HISS predicts that S_N at an interfacial N dangling bond with three Ga back-bonds in HfO2/GaN(0001) (1.2 Å into the GaN from interface 2, the N face, (000-1), of GaN against HfO2) (remark: one site in one model; not checked against measurements) has a passivation reaction energy (negative if exothermic) exchanging atoms with orthorhombic S8 and N2 molecules (Fermi level at mid-gap of GaN) of -1.21 eV.